DFT results

[PET-OMat-S (machine-learned potential)] half-Heusler TiRhSb: vL (polycrystal) = 5.258 km s⁻¹, transverse sound velocity vt of the polycrystalline aggregate = 2.532 km s⁻¹, Debye temperature ΘD from the average sound velocity = 315.6 K
[r2SCAN] Ba2MgCd3Ge4 (C222): vL (polycrystal) = 3.885 km s⁻¹, transverse sound velocity vt of the polycrystalline aggregate = 2.257 km s⁻¹, Debye temperature ΘD from the average sound velocity = 255.3 K
[HSE06] Ti4RuPtSi4 (C2/m, #12): vL (polycrystal) = 6.848 km s⁻¹, transverse sound velocity vt of the polycrystalline aggregate = 3.808 km s⁻¹, Debye temperature ΘD from the average sound velocity = 515.8 K
[PBEsol] Ba2Y2Ag2S2Te3Se (Cm): vL (polycrystal) = 3.789 km s⁻¹, transverse sound velocity vt of the polycrystalline aggregate = 2.175 km s⁻¹, Debye temperature ΘD from the average sound velocity = 239.3 K
[PBEsol] Ti3Al (I4/mmm, #139): vL (polycrystal) = 6.922 km s⁻¹, transverse sound velocity vt of the polycrystalline aggregate = 3.942 km s⁻¹, Debye temperature ΘD from the average sound velocity = 516.3 K [experiment: Ti0.75Al0.25 (alloy, α2): Debye temperature = 495 K (calorimetric, low-temperature calorimetry)]
[PBEsol] LiCd2InTe3Se (Cm): vL (polycrystal) = 3.101 km s⁻¹, transverse sound velocity vt of the polycrystalline aggregate = 1.547 km s⁻¹, Debye temperature ΘD from the average sound velocity = 163.6 K
[EAM (force field)] Ti6PtPd (Pm-3): vL (polycrystal) = 4.810 km s⁻¹, transverse sound velocity vt of the polycrystalline aggregate = 1.933 km s⁻¹, Debye temperature ΘD from the average sound velocity = 251.8 K
[EAM (force field)] Cu7Ag (Fm-3m): vL (polycrystal) = 3.942 km s⁻¹, transverse sound velocity vt of the polycrystalline aggregate = 1.519 km s⁻¹, Debye temperature ΘD from the average sound velocity = 220.1 K
[HSE06] LaYNb4Ru6 (I4/mmm, #139): vL (polycrystal) = 5.352 km s⁻¹, transverse sound velocity vt of the polycrystalline aggregate = 2.759 km s⁻¹, Debye temperature ΘD from the average sound velocity = 354.3 K
[PBEsol] ordered In0.6Al0.2Ga0.2Sb (Cm, #8): vL (polycrystal) = 3.788 km s⁻¹, transverse sound velocity vt of the polycrystalline aggregate = 2.096 km s⁻¹, Debye temperature ΘD from the average sound velocity = 218.6 K
[PBEsol] ZrWSi (Ima2, #46): vL (polycrystal) = 5.756 km s⁻¹, transverse sound velocity vt of the polycrystalline aggregate = 3.210 km s⁻¹, Debye temperature ΘD from the average sound velocity = 419.5 K
[PBEsol] Y2Ag2TeSSe2 (Cm): vL (polycrystal) = 3.926 km s⁻¹, transverse sound velocity vt of the polycrystalline aggregate = 2.104 km s⁻¹, Debye temperature ΘD from the average sound velocity = 242.5 K
[PBEsol] CaInGe (C2/m, #12): vL (polycrystal) = 3.826 km s⁻¹, transverse sound velocity vt of the polycrystalline aggregate = 2.012 km s⁻¹, Debye temperature ΘD from the average sound velocity = 233.0 K
[PBEsol] ordered Cs2PtSTe0.5Se0.5 (Cm, #8): vL (polycrystal) = 2.700 km s⁻¹, transverse sound velocity vt of the polycrystalline aggregate = 1.377 km s⁻¹, Debye temperature ΘD from the average sound velocity = 146.1 K
[PBEsol] ordered In0.2Ga0.4Al0.4P (Imm2, #44): vL (polycrystal) = 6.244 km s⁻¹, transverse sound velocity vt of the polycrystalline aggregate = 3.511 km s⁻¹, Debye temperature ΘD from the average sound velocity = 420.0 K
[PBEsol] V6CrMo3 (Amm2, #38): vL (polycrystal) = 6.068 km s⁻¹, transverse sound velocity vt of the polycrystalline aggregate = 2.495 km s⁻¹, Debye temperature ΘD from the average sound velocity = 354.1 K
[PBEsol] Ti8Ni2AgPd (I4/mmm, #139): vL (polycrystal) = 5.870 km s⁻¹, transverse sound velocity vt of the polycrystalline aggregate = 2.996 km s⁻¹, Debye temperature ΘD from the average sound velocity = 404.1 K
[HSE06] Ag3PSe4 (P-43m, #215): vL (polycrystal) = 3.319 km s⁻¹, transverse sound velocity vt of the polycrystalline aggregate = 1.440 km s⁻¹, Debye temperature ΘD from the average sound velocity = 164.2 K
[BEEF-vdW] Ti4Pd3PtGe4 (P-43m, #215): vL (polycrystal) = 4.951 km s⁻¹, transverse sound velocity vt of the polycrystalline aggregate = 2.426 km s⁻¹, Debye temperature ΘD from the average sound velocity = 310.0 K
[PBEsol] La2PdCu3 (Pmm2, #25): vL (polycrystal) = 3.644 km s⁻¹, transverse sound velocity vt of the polycrystalline aggregate = 1.494 km s⁻¹, Debye temperature ΘD from the average sound velocity = 184.4 K
[PBEsol] Lu4Pd3PtP4 (Fmm2, #42): vL (polycrystal) = 4.335 km s⁻¹, transverse sound velocity vt of the polycrystalline aggregate = 2.145 km s⁻¹, Debye temperature ΘD from the average sound velocity = 275.7 K
[PBEsol] YCuZn (C2/m): vL (polycrystal) = 4.259 km s⁻¹, transverse sound velocity vt of the polycrystalline aggregate = 1.983 km s⁻¹, Debye temperature ΘD from the average sound velocity = 253.7 K
[SevenNet-l3i5 (machine-learned potential)] PdAu3N (Pm-3m): vL (polycrystal) = 3.927 km s⁻¹, transverse sound velocity vt of the polycrystalline aggregate = 1.285 km s⁻¹, Debye temperature ΘD from the average sound velocity = 174.3 K
[PBEsol] Fe2O5 (C2/m, #12) (remark: not the ground state): vL (polycrystal) = 5.996 km s⁻¹, transverse sound velocity vt of the polycrystalline aggregate = 3.566 km s⁻¹, Debye temperature ΘD from the average sound velocity = 541.3 K